Calculations on an O atom (neighbours Ga at 1.85 Å (which has 4 O), In at 2.09 Å (5 O), In at 2.23 Å (5 O); 2.83 Å from the defect) at an O vacancy (charge +2; the missing O was bonded to 3 In and 1 Ga; nearest metals In at 2.2 Å, Ga at 2.2 Å, In at 2.4 Å, In at 2.9 Å and Zn at 3.5 Å) in amorphous InGaZnO4 with DFT (r2SCAN) (remark: such values missed their lab check; a learned potential made the glass) yield an electric quadrupole coupling constant C_Q of the O-17 nucleus of -4.39 MHz and an EFG asymmetry parameter η of 0.61.